Calculated properties

Calculations on orthorhombic Ba2CoCu2O7Y [Pmmm] with r2SCAN+U yield a calculated min. direct gap of 0.58 eV.
Calculations on cubic GeO5Sr3 [P-43m] with HSE06 hybrid DFT yield a calculated min. direct gap of 3.84 eV and a calculated band gap with SOC of 3.84 eV.